Computed values

cubic Ba2TiSnO6 (space group Fm-3m); DD-PBE0; theoretical minimum direct energy gap 5.012 eV
PbSi3O8 (space group P2/m); PBEsol+D3(BJ); theoretical minimum direct energy gap 1.348 eV
rhombohedral ordered CdS0.5Se0.5 (space group R3m), (0001) in-plane biaxial strain of +3%; HSE06; theoretical minimum direct energy gap 1.575 eV
tetragonal ordered Sc0.75Ga0.25N (space group I4/mmm); rSCAN; theoretical minimum direct energy gap 0.958 eV
rhombohedral SnB2TiS6 (space group R-3), (0001) in-plane biaxial strain of -0.5%; HSEsol; theoretical minimum direct energy gap 0.997 eV; ΔE vs. the undeformed cell 0.369 meV atom⁻¹; mean in-plane normal stress in the tension-positive convention -0.588 GPa
tetragonal calcium wolframate; HSE06; theoretical minimum direct energy gap 5.827 eV
trigonal Na2TeI6 (space group P-31m); vdW-DF3-opt1; theoretical minimum direct energy gap 1.869 eV
trigonal YScN2 (space group P3m1); M06; theoretical minimum direct energy gap 2.383 eV
trigonal In4Ga2P3As3 (space group P3m1), pressurized to 4 GPa; OFR2; theoretical minimum direct energy gap 0.416 eV
monoclinic PSI (space group C2/m); HSE06+D3(BJ); theoretical minimum direct energy gap 1.807 eV
B4P2AsSb (space group Amm2), at 5 GPa; HSE06; theoretical minimum direct energy gap 1.384 eV
CaP3 (space group C2/m); r2SCAN; theoretical minimum direct energy gap 0.880 eV
monoclinic AlB2N3 (space group Cm), uniaxial ε_[100] = -3%, ε⊥ = 0; HSE06; theoretical minimum direct energy gap 4.694 eV
trigonal SnPbSi2S6 (space group P312); HISS; theoretical minimum direct energy gap 1.942 eV
orthorhombic LaO2 (space group Immm); HSE06; theoretical minimum direct energy gap 4.579 eV
orthorhombic InAl2NP2 (space group Imm2); PBE0-1/3; theoretical minimum direct energy gap 2.969 eV